Computed values

substitutional aluminum (Al_Ga) with additional fluorine near the a-Al<sub>2</sub>O<sub>3</sub>/a-InGaZnO<sub>4</sub> heterointerface, at a depth of 2.2 Å in amorphous InGaZnO<sub>4</sub> from interface 1 / DFT-r2SCAN (remark: one site in one model; the glass itself may hold the carrier; an unsure charge correction; the same calculation in HSE06 missed its lab check) / (+1/-1) charge transition level above the VBM of amorphous InGaZnO<sub>4</sub> 0.08 eV